Computed values

Calculations on a single Cu adatom at a close-packed step of Ni(100) with RPBE yield a step-foot site energy referenced to the terrace of -0.323 eV. With transition-state theory on rev-vdW-DF2//r2SCAN+rVV10, we obtain for the etch step (*N)2(*NH)Si(OCH3) + HCl(g) → (*N)2(*NH)SiCl + CH3OH(g) (HCl replacing OCH3) on β-Si3N4(0001) with 6.0 NH2 and 6.0 NH per nm² (1.50 nm² cell) (remark: r2SCAN+rVV10 missed its lab check on barriers; a higher saddle may lie on the way; the saddle may be that of another motion) a common logarithm of the rate in s⁻¹ per empty site for crossing the barrier from the gas at 1 Torr and 250 °C of -8.5 and a common logarithm of the rate in s⁻¹ per empty site for crossing the barrier from the gas at 1 Torr and 600 °C of -3.6. Calculations on the addition reaction MoO2Br2 + HF → MoO(OH)Br2F in the gas phase with transition-state theory with Eckart tunneling on r2SCAN-D4//ωB97X-D3(BJ) (remark: not checked against measurements; may be far slower at low pressure) yield a log10 of the high-pressure-limit rate constant (cm³ molecule⁻¹ s⁻¹) at 100 °C of -19.0, a log10 of the high-pressure-limit rate constant (cm³ molecule⁻¹ s⁻¹) at 200 °C of -17.8, a log10 of the high-pressure-limit rate constant (cm³ molecule⁻¹ s⁻¹) at 300 °C of -17.0 and a log10 of the high-pressure-limit rate constant (cm³ molecule⁻¹ s⁻¹) at 400 °C of -16.5. With optB88-vdW//rev-vdW-DF2, we obtain for Al(C2H5)I2 on η2-CuAl(001) with mixed Al/Cu termination (cell axes ordered b < c < a) (remark: the same calculation in rev-vdW-DF2 missed its lab check) an E_ads (negative if bound) of -2.42 eV and an energy of formation from Al(s), CH4(g), HI(g) and H2(g) of -3.18 eV. With rev-vdW-DF2, we obtain for the reaction Al(CH3)3* → Al(CH3)2* + CH3* on Al/Ir-terminated IrAl(110) precovered with 7.8 Cl per nm² (1.02 nm² cell) (remark: this method puts whole depositions too far uphill; the layer rearranges into a higher form than its reference, and a lower one may exist; it may split as it lands) a reaction energy for separately adsorbed reactants and products of -0.03 eV. With transition-state theory on PBEsol with r2SCAN+rVV10's prefactor, we obtain for an individual Cl atom on the (110) surface of Al (remark: the same calculation in r2SCAN+rVV10 missed its lab check on barriers) a k_hop,2 per path, second-easiest direction (T = 25 °C) of 4e+07 s⁻¹, a k_hop,2 per path, second-easiest direction (T = 100 °C) of 3.2e+08 s⁻¹, a k_hop,2 per path, second-easiest direction (T = 250 °C) of 3.5e+09 s⁻¹ and a k_hop,2 per path, second-easiest direction (T = 400 °C) of 1.3e+10 s⁻¹. With RPBE, we obtain for a single Fe atom adsorbed at the B step edge (triangular microfacet) of Ru(0001) (remark: the same calculation in r2SCAN+rVV10 missed its lab check on barriers) an upper-terrace diffusion barrier (hopping) of 0.249 eV, a diffusion barrier for hopping along the lower step edge of 0.492 eV, an interlayer hopping barrier Ea, upper step edge → lower terrace of 0.614 eV, a Schwoebel barrier for hopping over the step edge (descent saddle less terrace saddle) of 0.502 eV, an exchange barrier for interlayer transport down the step, measured from the upper-edge site of 0.773 eV and an additional step-edge barrier for exchange descent, taken as descent saddle energy minus terrace saddle energy of 0.661 eV. Calculations on the reaction Ta(cyclo[CCHCHCHCH])(Cp)* → Ta(Cp)* + cyclo[CCHCHCHCH]* on N-terminated ε-TaN(10-11) with harmonic transition-state theory on RPBE//rev-vdW-DF2 (remark: an adsorbate's ring lies on the surface, and has nearly left its metal; a much lower path may exist) yield a log10(kf/s⁻¹) at 200 °C of -0.4, a log10(kf/s⁻¹) at 300 °C of 2.1 and a log10(kf/s⁻¹) at 400 °C of 3.9. With PBEsol ΔSCF on r2SCAN+rVV10 geometries, we obtain for a C atom (in C11H18OTi; bonded to 3 C and Ti; one of 5 alike) of the adsorbed product of the step O-H* + O-Ti(C5Me5)(OMe)2* → (O)2Ti(C5Me5)(OMe)* + MeOH (earlier: Ti(C5Me5)(OMe)3 binds at O-H and loses OMe as MeOH) on OH-terminated anatase TiO2(001) (4.7 terminal OH nm⁻²) (coverage 0.78 per nm²) (remark: its lab check passed, but had no case like this; the real surface's full reconstruction is left out; the product may have lower forms) a C 1s binding energy (referenced to the vacuum level of the adsorbate-free surface, calibrated to one measured line) of 289.93 eV. Calculations on the Mg–Sr complex (Mg(Hf)–Sr(Hf)) in HfZrO4 (Pc, monoclinic) (polar orthorhombic phase, Hf and Zr in alternate (001) planes, charge -1, spin 1/2, about C1 symmetry, nucleus: Sr with 7 O at 2.32 to 2.49 Å, part of the defect, 3.2 Å from the atom with the most spin) with HSE06 (remark: this charge is never the stable one; the sign means little, as η is near 1) yield a ⁸⁷Sr QCC (eQV_zz/h) of -61.2 MHz and an asymmetry parameter of the electric-field-gradient (EFG) tensor of 0.96. With RPBE//r2SCAN+rVV10, we obtain for the reaction O-Sb(OEt)2* + Te(SiMe3)2 → O-Sb(OEt)(Te(SiMe3))* + SiMe3(OEt) (ligand swap with a co-reactant; following O-H* + Sb(OEt)3 → O-Sb(OEt)2* + EtOH; the grafted Sb is bonded to one O of the surface) on α-cristobalite SiO2(101) with 4.9 single silanols per nm² (1.63 nm² cell) (remark: not checked against measurements) a binding energy before reaction (negative if bound) of 0.40 eV, a net reaction energy including product desorption, from separated reactants to separated products of -0.65 eV and a reaction energy to the adsorbed product state, referenced to the separated reactants, before desorption of 0.81 eV. Calculations on the reaction Si-O + HBr → Si-Br + H-O of one molecule with one Si-O bond in Si4O5N2 (amorphous) (at one 1.64 Å bond picked as typical, with the attacked Si bonded to 3 O and 1 N, and the leaving O to 2 Si at an angle of 117° to the bond) with transition-state theory on r2SCAN+rVV10 (remark: not checked against measurements; a learned potential made the glass; may be several orders of magnitude too high; rough, as the saddle's unstable mode wasn't resolved; no tunnelling or back reaction) yield a log10(k/s⁻¹) at 25 °C, with the molecule already next to the bond of -5.4 and a log10 of the reaction rate per bond in s⁻¹ at 25 °C, in equilibrium with the gas at 1 bar of -36.6. With harmonic transition-state theory on RPBE//rev-vdW-DF2, we obtain for SiHCl3(ads) → SiHCl2(ads) + Cl(ads) over Cl-precovered (8.5 per nm²) Co/Si-terminated CoSi(100) (1.17 nm² cell) (remark: the saddle has no imaginary mode on a rigid slab; the layer rearranges into a higher form than its reference, and a lower one may exist; any barrier to entering the layer is left out) a log10 of the reactive uptake coefficient at 300 °C, excluding site blocking by the layer of -45.3. Calculations on the gas-phase reaction LaCp2(OiPr) → LaCp2 + OiPr with a collision-limit estimate on ωB97M-V//PBE0-D3(BJ) (remark: not checked against measurements) yield an upper-bound log10 k(p→∞) at 200 °C, with k in s⁻¹ of -34.5, an upper-bound log10 k(p→∞) at 300 °C, with k in s⁻¹ of -25.1 and an upper-bound log10 k(p→∞) at 400 °C, with k in s⁻¹ of -18.5. Calculations on one V atom on free-standing monolayer 1T-PtS2 with one S vacancy in the upper face (at the transition state for passing through) with r2SCAN+rVV10 yield a signed height from the midplane of the layer, positive above of 0.34 Å, a q_Bader(V) of 1.39 e, a local magnetic moment on the V atom from Hirshfeld partitioning of 1.24 Bohr magnetons, a total magnetic moment of 1 Bohr magnetons, a closest V–Pt distance of 2.27 Å and a closest V–S distance of 2.40 Å. With HSE06 + one-dimensional multiphonon theory, we obtain for the vacancy–H complex (V(O)–H(i)) in monoclinic HfO2 (on the O site with 3 Hf neighbours at a mean 2.08 Å, net spin 0 μB at charge +1 and 1 μB at charge 0) (remark: one charge is never the lowest (negative U); from an extrapolated curve; other routes probably dominate; near or past the s-wave limit, so it only shows fast capture; such values missed their lab check badly, and real capture can be far faster) a direct NMP electron capture cross section, 300 K, charge state +1 of 9.3e-15 cm², a direct NMP electron capture cross section, 150 K, charge state +1 of 1.6e-14 cm², an electron trapping coefficient at 300 K via direct multiphonon emission, trap charge state +1 prior to capture of 8.7e-08 cm³/s and a local Arrhenius activation energy of the electron-capture cross-section σn at about 300 K, trap charge +1 before capture of -0.02 eV. With r2SCAN+rVV10//rev-vdW-DF2, we obtain for the reaction Ir(hfac)(CO)2* → Ir(CO)2* + hfac* on Ir(211) precovered with 2.2 B per nm² (1.82 nm² cell, hfac: hexafluoroacetylacetonate) (remark: the same calculation in rev-vdW-DF2 missed its lab check on clean surfaces' barriers; DFT didn't follow the whole path) a reaction barrier measured from the adsorbed reactant of 0.81 eV and an ETS relative to the gas-phase reactant of -3.08 eV. With HISS, we obtain for the As–As complex (As(Si)–As(Si)) in diamond cubic Si (Fd-3m, cubic) (net spin 0 μB at charge +2 and 1 μB at charge +1) (remark: the pair isn't bound at some charges; such values missed their lab check) a relaxation energy in charge state +2, from the equilibrium geometry of charge state +1 of 0.30 eV, a SHR in charge state +2, from the geometry of charge state +1 of 11, an effective vibrational quantum ħΩ at charge +2 along the generalized coordinate Q between charge states +2 and +1 of 27 meV, a relaxation energy in charge state +1, from the equilibrium geometry of charge state +2 of 0.22 eV, a SHR in charge state +1, from the geometry of charge state +2 of 11 and an effective vibrational quantum ħΩ at charge +1 along the generalized coordinate Q between charge states +2 and +1 of 21 meV. With r2SCAN on HSE06 geometries, we obtain for the Ca–Fe complex (Ca(Ga)–Fe(Ga)) in wurtzite GaN (P63mc, hexagonal) (charge +1, spin 5/2, about Cs symmetry, nucleus: Ga with 4 N at 1.93 to 1.96 Å, 3.21 Å from the atom with the most spin, mean of 2 alike) (remark: the ground state is unsure) a ⁶⁹Ga quadrupole coupling constant of 7.86 MHz and a local spin population from Voronoi analysis of 0.013 electrons. With ωB97M-V/C-PCM//B3LYP-D4, we obtain for the aqueous oxidation of the Ge-Si bond of GeH2(SiH3)-SiH3 (a cluster model of SiGe) by H2O2 (4 further explicit waters, etchant at 1 mol/L, an alternative to the lowest path found, one-step oxidation) (remark: this method missed its lab check; ωB97M-V's barriers for Ge and SiGe are far above those from measured etch rates) a Gibbs free energy barrier at 25 °C (largest rise from the reactants or any preceding minimum) of 143.5 kJ mol⁻¹. Calculations on the reaction O-H* + O-Ta(NMe2)4* → (O)2Ta(NMe2)3* + HNMe2 (later ligand exchange; following O-H* + Ta(NMe2)5 → O-Ta(NMe2)4* + HNMe2; the grafted Ta is bonded to one O of the surface) on La2O3 (0001) (hexagonal, hydroxylated, 10.0 OH/nm²) (1.20 nm² cell) with transition-state theory on rev-vdW-DF2//r2SCAN+rVV10 (remark: r2SCAN+rVV10 missed its lab check on barriers; the products lie above the transition state) yield a log10[k(100 °C)/s⁻¹] of 8.5, a log10[k(200 °C)/s⁻¹] of 9.4, a log10[k(300 °C)/s⁻¹] of 9.9 and a log10[k(400 °C)/s⁻¹] of 10.3. Calculations on one He atom in amorphous Na2Si2O5 (at one cell's lowest site, centred 2.67 Å from the nearest atom of the undisturbed glass, closest contact He to Na 2.67 Å) with rev-vdW-DF2 on r2SCAN+rVV10 geometries (remark: not checked against measurements; a learned potential made the glass) yield a solution energy (relative to the free gas, negative if bound) of -0.01 eV. With PBEsol, we obtain for a 5-atom Co cluster on bare RuAl(110) (lowest heaped or upright form) a minimum Co-Co interatomic distance in the cluster of 2.28 Å, a shortest distance to a surface Al atom of 2.36 Å, a Bader net charge on the supported cluster (positive = electron-deficient) of -0.72 e, a Σm_Hirshfeld over the cluster atoms (spin only) of 9.3 Bohr magnetons and an adhesion energy of the cluster to the support, without cluster relaxation energy (positive = attractive) of 11.19 eV. With HSE06 on r2SCAN geometries, we obtain for an O atom (bonded to 3 In and 1 Zn; 2.85 Å from the defect) at an O vacancy holding one H (charge +1; as H on metal; the missing O was bonded to 3 In and 1 Zn; nearest metals In at 2.0 Å, Zn at 2.2 Å, In at 2.2 Å, In at 2.7 Å and Zn at 3.3 Å) in non-crystalline In-Zn oxide of metal composition In:Zn = 2:1 (remark: such values missed their lab check; a learned potential made the glass) a ¹⁷O quadrupolar coupling constant C_Q of -3.80 MHz. Calculations on substitutional Cd on the Ti site in Ti5Si3 (P63/mcm, hexagonal) (the lowest of the inequivalent sites) with optB86b-vdW on r2SCAN geometries (remark: not checked against measurements) yield a solution energy of Cd relative to bulk Cd and bulk Ti of 1.85 eV. Calculations on the etch step (*Si)Ge(OH)3 + H2O(g) + H2O(g) → *SiH + Ge(OH)4(g) + H2O(g) (H2O breaking the last Ge-Si back bond, with a second H2O as the proton's relay; once the site has reacted with 2 H2O) on H-covered Si0.5Ge0.5(100) surface (2×1, 1 H on each dimer atom) (at the Ge that starts bonded to O at 1.78, O at 1.79, O at 1.80 and Si at 2.39 Å, whose 2.39 Å bond breaks, 1.22 nm² cell) with rev-vdW-DF2//r2SCAN+rVV10 (remark: r2SCAN+rVV10 missed its lab check on barriers; a lower path may exist; may include the relief of strain in an etched pit; one random arrangement of the alloy) yield an E(TS) − E(adsorbed products) of 1.52 eV. Calculations on substitutional Ta on the Pb site in galena (PbS) (Fm-3m, cubic) with HSE06 + a hydrogenic model with r2SCAN's band mass (remark: spin-orbit coupling matters here, and is left out; less sure for a partly filled d or f shell; this method missed its lab check) yield a (+3/+2) level relative to the valence band maximum of 0.80 eV, a (+3/+2) level's depth below the conduction band minimum of 0.00 eV, a (+2/+1) level relative to the valence band maximum of 0.80 eV, a (+2/+1) level's depth below the conduction band minimum of 0.00 eV, a (+1/0) level relative to the valence band maximum of 0.80 eV and a (+1/0) level's depth below the conduction band minimum of 0.00 eV. Calculations on the gas-phase reaction of TiF4 with CH3C(O)OH to form Ti(CH3C(O)O)F3 by proton transfer and HF elimination with PW6B95-D3(BJ)//ωB97X-D3(BJ) (remark: the same calculation in ωB97M-V missed its lab check on transition metals' reaction enthalpies) yield a ΔH of reaction at 298 K of 23.7 kJ mol⁻¹. With PBEsol ΔSCF on r2SCAN+rVV10 geometries, we obtain for a C atom (in a molecule with no bond to the surface; bonded to 3 H and C; one of 6 alike) of intact adsorbed Ir(acac)3 on hydroxylated α-Al2O3(0001), with 15.3 bridging OH per nm² (coverage 0.73 per nm²) (remark: its lab check passed, but had no case like this) a C 1s binding energy (referenced to the vacuum level of the adsorbate-free surface, calibrated to one measured line) of 289.46 eV. With transition-state theory on PBEsol with r2SCAN+rVV10's prefactor, we obtain for a single Mn adatom on Cu(110) under 1.5% of biaxial tension (remark: not checked against measurements) a k_hop,2 per path, second-easiest direction (T = 25 °C) of 2.2e-09 s⁻¹, a k_hop,2 per path, second-easiest direction (T = 100 °C) of 4.1e-05 s⁻¹, a k_hop,2 per path, second-easiest direction (T = 250 °C) of 2.9 s⁻¹ and a k_hop,2 per path, second-easiest direction (T = 400 °C) of 1400 s⁻¹. With HSE06 on r2SCAN geometries, we obtain for an O atom (bonded to 5 Zn; 2.59 Å from the defect) at interstitial H (charge -1; as H on metal; nearest metals Zn at 1.6 Å, In at 1.8 Å, Zn at 2.4 Å, Zn at 2.9 Å and Zn at 3.1 Å) in non-crystalline In-Zn oxide of metal composition In:Zn = 1:2 (remark: such values missed their lab check; a learned potential made the glass; usually not the lowest form at this charge) a ¹⁷O quadrupolar coupling constant C_Q of 3.27 MHz. With r2SCAN+rVV10, we obtain for Co_5 on TiN(111) capped by a full O layer in the would-be N positions, one third of it H-covered (lowest flat-lying form) (remark: an idealized termination; the flat form isn't level) a minimum Co-Co interatomic distance in the cluster of 2.21 Å, a shortest distance to a surface O atom of 1.90 Å, a Bader net charge on the supported cluster (positive = electron-deficient) of 1.20 e, a Σm_Hirshfeld over the cluster atoms (spin only) of 11.0 Bohr magnetons and an adhesion energy of the cluster to the support, without cluster relaxation energy (positive = attractive) of 4.39 eV.